Simulation summary

Tm2Mn3Si5 (101) surface (space group P4/mnc), outermost layer Tm2Si2, subsurface 2 Si | r2SCAN | outer atoms move out from slab middle (Si) -0.10 Å | outer atoms move out from slab middle (Tm) -0.16 Å
TiNb2C3 (10-1) surface (space group C2/m), outermost layer TiNb2C3, subsurface TiNb2C3 | r2SCAN | outer atoms move out from slab middle (C) 0.02 Å | outer atoms move out from slab middle (Nb) -0.13 Å | outer atoms move out from slab middle (Ti) -0.12 Å